DFT results

- cubic copper (space group Fm-3m, cubic), pair of substitutional aluminum (replacing copper) and interstitial nitrogen atoms, supercell, N_sites = 108: r²SCAN (remark: not checked against measurements) binding energy (most stable structure identified, positive for attraction and negative for repulsion) 0.380 eV